DFT results

We ran vdW-DF2 on pyridine adsorbed on bare Cu(111) (coverage 1.14 per nm², intact) (remark: the same calculation in r2SCAN+rVV10 missed its lab check) and found that its adsorption energy, defined as E(adsorbate/surface) − E(surface) − E(free adsorbate) is -0.59 eV.